Calculated properties

| Formula | Symmetry | System | Method | Result |
|---|---|---|---|---|
| In$_{3}$P$_{2}$As | Imm2, No. 44 | - | DFT (PBEsol) | a-axis length 4.207 angstrom; b lattice parameter 12.62 angstrom; c lattice constant 5.941 angstrom |
| Ga$_{2}$TeSe | P3m1, No. 156 | - | PBE+D3(BJ) | a-axis length 3.935 angstrom; c lattice constant 16.15 angstrom; mass density 5.308 g/cc; mean NN distance 2.512 angstrom; mean interlayer distance 8.073 angstrom |
| PdTa$_{2}$S$_{6}$ | - | two-dimensional crystal | DFT (PBEsol) | a-axis length 3.233 angstrom; b lattice parameter 18.02 angstrom; thickness between the outermost atoms 3.654 angstrom |
| AlAgTe$_{2}$ | Pm, No. 6 | Cd atom occupying an Ag lattice site (CdAg) (site 2 of 4), 1 in 8 | DFT (PBEsol) | a-axis length 7.455 angstrom; b lattice parameter 7.793 angstrom; c lattice constant 7.493 angstrom; ⟨d$_{NN}$⟩ (dopant site, 5-fold coordination) 2.910 angstrom; atomic volume change ΔΩ/Ω$_{0}$ 0.817 % |
| TaWS3Te | P3m1 | - | r2SCAN+D3(BJ) | a-axis length 3.335 angstrom; c lattice constant 12.64 angstrom |
| Sn$_{3}$S$_{5}$Se | P3m1, No. 156 | As atom occupying a S lattice site (AsS) (site 2 of 5), 1 in 20 | PBE+D3(BJ) | a-axis length 3.703 angstrom; c lattice constant 17.52 angstrom; ⟨d$_{NN}$⟩ (dopant site, 3-fold coordination) 2.730 angstrom; atomic volume change ΔΩ/Ω$_{0}$ -0.170 % |
| Pt$_{8}$Ti | I4/mmm, No. 139 | Ni atom occupying a Pt lattice site (NiPt) (next to 11 Pt and 1 Ti), 12.5% Ni | DFT (PBEsol) | a-axis length 8.228 angstrom; c lattice constant 3.841 angstrom; ⟨d$_{NN}$⟩ (dopant site, 12-fold coordination) 2.722 angstrom; atomic volume change ΔΩ/Ω$_{0}$ -2.938 % |
| GeBiSbTe₄ | R3m, rhombohedral | - | rev-vdW-DF2 | a-axis length 4.314 angstrom; c lattice constant 41.47 angstrom; mass density 6.810 g/cc; mean NN distance 3.010 angstrom; mean interlayer distance 13.82 angstrom |
| Zn$_{2}$Th$_{3}$La | Fmm2, No. 42 | - | DFT (r2SCAN) | a-axis length 5.438 angstrom; b lattice parameter 10.93 angstrom; c lattice constant 10.99 angstrom; mass density 9.822 g/cc; mean NN distance 3.047 angstrom; closest atom–atom distance 2.719 angstrom |
| WMoSe3Te | Pmc21 | - | PBE+D3(BJ) | a-axis length 3.337 angstrom; b lattice parameter 5.762 angstrom; c lattice constant 13.10 angstrom; mass density 8.497 g/cc; mean NN distance 2.561 angstrom; mean interlayer distance 6.548 angstrom |
| Ruddlesden–Popper Sr3Ti2O7 | I4/mmm | Hf substituting for Ti, 1 in 4 | DFT (PBEsol) | a-axis length 3.920 angstrom; c lattice constant 20.55 angstrom; ⟨d$_{NN}$⟩ (dopant site, 6-fold coordination) 2.047 angstrom; atomic volume change ΔΩ/Ω$_{0}$ 3.008 % |
| Si$_{5}$C | P$\bar{6}$m2, No. 187 | - | DFT (r2SCAN) | a-axis length 3.576 angstrom; c lattice constant 18.07 angstrom |